{"formula": "a-Ga-Zn-O (cation ratio Ga:Zn = 5:1)", "case": "Ga atom (with a share of the trapped electrons; neighbours O at 1.90, 1.92 and 1.99 Å; nearest metal Ga at 2.48 Å; 3.2 Å from the defect) at interstitial H (charge -1; as a hydroxyl; nearest metals Ga at 2.6 Å, Zn at 2.7 Å, Ga at 3.1 Å, Ga at 3.2 Å and Ga at 3.3 Å)", "xc": "DFT (r2SCAN)", "remark": "such values missed their lab check; a learned potential made the glass; metals trap two of the electrons, and in HSE06 such forms are almost never as stable as charge +1; includes a lasting rearrangement of the glass", "quadrupole coupling C_Q of ⁷¹Ga [MHz]": -32.3, "field-gradient asymmetry η": 0.50}
{"formula": "Ga3≡N• dangling bond near the Si₃N₄/polar GaN interfaces", "case": "0.8 Å into the GaN from interface 2, the N face, (000-1), of GaN against Si3N4, total charge 0, reaction: N• + H2 → N-H + H", "xc": "hybrid DFT (HSE06)", "remark": "one path at one site in one model; the released atom ends up bonded, not free; the reactants have a lower arrangement; not checked against measurements", "forward barrier [eV]": 0.07}
{"formula": "gaseous Co(SiH3)(CO)2", "case": "name: dicarbonyl(silyl)cobalt", "xc": "B2GP-PLYP-D3(BJ)//ωB97X-D3(BJ)", "remark": "a ground state's spin is unsure", "electronic energy of the singlet relative to the triplet [eV]": -0.77}
{"formula": "ScF3(100) at its sixfold site", "case": "reaction Sc* + 3 F* + 3 Hacac(g) → Sc vacancy + Sc(acac)3(g) + 3 HF(g) at a top Sc atom (originally bonded to 6 F), 1.62 nm² cell", "xc": "HSE06-D3(BJ)//r2SCAN+rVV10", "remark": "r2SCAN+rVV10 missed its lab check on which materials etch; includes a rearrangement of the surface; the vacancy's form may be peculiar to r2SCAN+rVV10", "overall reaction energy per atom removed [eV]": 3.74}
{"formula": "clean RuAl(110)", "case": "Cl atom (bonded to P; one of 2 alike) of intact adsorbed PCl3, at a coverage of 1.00/nm²", "xc": "PBEsol ΔSCF on r2SCAN+rVV10 geometries", "remark": "not checked against measurements; at best metastable, as a reacted form is lower", "core-level Cl 2p3/2 binding-energy shift (relative to Cl bonded to P in gaseous PCl3, after adding the adsorbate-free surface's work function) [eV]": -2.68}
{"formula": "Al₃Ni₂", "sg": "P-3m1", "case": "(01-11) surface, outer planes as cut: Al/Al/Ni/Al at depths of 0.0/1.1/1.4/1.9 Å, axes: 4.0 × 4.0 × 4.9 Å", "xc": "optB88-vdW//rev-vdW-DF2", "remark": "not checked against measurements", "surface energy (at mid-range chemical potentials) [J/m²]": 1.90}
{"formula": "amorphous SiO₂ with a surface OH density of 4.1 nm⁻²", "case": "loss peak (mostly the symmetric C-H stretch of CH3 bonded to C) in the infrared difference spectrum (after less before, reacting groups only, field normal to the surface, 20 cm-1 line width) of the step O-H* + O-Hf(NEtMe)3* → (O)2Hf(NEtMe)2* + HNEtMe (earlier: Hf(NEtMe)4 binds at O-H and loses NEtMe as HNEtMe), cell area 1.5 nm²", "xc": "r2SCAN+rVV10", "remark": "not checked against measurements; one small patch, and a learned potential made the glass; the product may have lower forms", "infrared intensity lost (per cell, as that of one line of the same height) [km/mol]": 8.8}
{"formula": "*SiCl₂ → *SiCl + *Cl over Ni(111)", "xc": "optB88-vdW//rev-vdW-DF2", "remark": "not checked against measurements", "reaction energy (each species adsorbed separately) [eV]": -0.53}
{"formula": "Σ83 (735)[11-2] symmetric tilt grain boundary in rock-salt HfN", "xc": "RPBE", "remark": "not checked against measurements", "grain boundary energy [J/m²]": 1.755}
{"formula": "HfO₂:Ca (Pca2₁, 3.12% cation-site substitution, 1.56% of O sites vacant for charge balance)", "case": "epitaxially strained to the (001) plane of the polar phase at 0% biaxial strain, in its own lowest-energy orientation, single Hf₃₁CaO₆₃ SQS", "xc": "DFT (PBEsol)", "remark": "not checked against measurements", "shortest edge of the pseudocubic cell [Å]": 5.021, "middle edge of the pseudocubic cell [Å]": 5.062, "longest edge of the pseudocubic cell [Å]": 5.232}
{"formula": "gas-phase dissociative electron attachment e⁻ + CuCl(py) → Cu(py) + Cl⁻", "case": "py: pyridine", "xc": "B2GP-PLYP-D3(BJ)//ωB97X-D3(BJ)", "remark": "not checked against measurements", "thermochemical threshold energy at 0 K [eV]": 1.55}
{"formula": "adsorbed Ta(CH₃O)₃N on ε-TaN(10-11) (N termination)", "xc": "RPBE//rev-vdW-DF2", "remark": "the same calculation in rev-vdW-DF2 missed its lab check", "formation energy (against Ta(s), CH4(g), H2O(g), NH3(g) and H2(g)) [eV]": -0.83}
{"formula": "reaction Co(SiH₃)(CO)₂(g) + e⁻ → Co(SiH₃)(CO)(g) + CO⁺(g) + 2e⁻", "xc": "ωB97M-V//ωB97X-D3(BJ)", "remark": "not checked against measurements; a ground state's spin is unsure", "thermochemical threshold energy at 0 K [eV]": 14.99}
{"formula": "W(110) at a terrace loading of 3.5 Cl/nm²", "case": "etch step *WCl + *Cl → WCl2(g) (the W is an adatom, and takes Cl from the terrace), 1.13 nm² surface cell", "xc": "RPBE//r2SCAN+rVV10", "remark": "not checked against measurements", "reaction energy (to the adsorbed products, before desorption) [eV]": 0.05}
{"formula": "transfer of one hydrogen atom from C₂H₂* to the surface, leaving CHC*, on Al/Ni-terminated NiAl(110) at an initial coverage of 12.8 Al* per nm²", "case": "surface cell area 0.94 nm²", "xc": "harmonic transition-state theory on r2SCAN+rVV10//rev-vdW-DF2", "remark": "the same calculation in rev-vdW-DF2 missed its lab check on clean surfaces' barriers; an adsorbed state may be short-lived; the barrier may be too high, as the path starts above the reactants' lowest state", "log10 of the backward rate constant in s⁻¹ (300 °C, per site at unit coverages)": 7.6}
{"formula": "a-In-Zn-O (cation ratio In:Zn = 1:2)", "case": "Zn atom (bonded to 4 O; 2.79 Å from the defect) at interstitial H (charge +1; as a hydroxyl; nearest metals Zn at 2.5 Å, Zn at 2.6 Å, In at 2.6 Å, In at 2.6 Å and Zn at 2.8 Å)", "xc": "DFT (r2SCAN)", "remark": "not checked against measurements; a learned potential made the glass; without the cell's charged background, about 0.2 eV higher per unit of positive charge; with the core hole its sign may differ", "initial-state Zn 1s binding-energy shift (relative to its element's mean in the defect-free film) [eV]": 0.01, "initial-state Zn 1s binding-energy shift (relative to the same atom without the defect) [eV]": 0.04}